Simulation summary

Compound  Symmetry  System  Functional  Remark  Result
monoclinic AgSn4 intermetallic  C2/m  neutral V_Sn defect, 30-atom cell, Sn-rich  LAK  doubtful: it includes the strain energy of another functional's geometry  E_form -0.60 eV
tetragonal Ir3CuZn4 intermetallic  I4/mmm  (100) surface, 8.4 Å film  SG4  -  DOS within ~0.2 eV of EF 0.547 states/eV per atom
tetragonal TiRuPtAl intermetallic  P4mm  Zr_Ti defect, 1 in 8  PBEsol  -  DOS within ~0.4 eV of EF 0.581 states/eV per atom
hexagonal Mg2CoSn intermetallic  P63/mmc  In_Sn defect, 1 in 8  r2SCAN  -  substitution energy 0.57 eV
Pb8Se3Te5  P2/m  -  r2SCAN  -  electron effective mass 0.16 m₀
cubic PdNi4In intermetallic  F-43m  -  HSE06  -  formation energy -0.01 eV per atom
rhombohedral barium lanthanum ruthenium oxide Ba2LaRuO6  R-3  Ga_Ru defect, 1 in 4  PBEsol+DMFT  not the ground state  largest lasting magnetic moment of any d shell in the paramagnetic regime 2.234 μB; maximum instantaneous local moment of a d shell 2.581 μB
rhombohedral IGZO  R3m  Li_Ga defect, 1 in 7  r2SCAN  -  total magnetic moment per cell 2 μB; largest atomic spin magnetic moment 0.244 μB